{"compound": "NaLiAl2Te4", "space_group": "I-4", "method": "r2SCAN+rVV10", "magnetic moment [Bohr magnetons per atom]": 0.00}